Simulation summary

According to TASK, the (010) surface of Ga5AlN3Sb3 in Cm (11.1 Å film) has an electron affinity (EA) of 3.37 eV.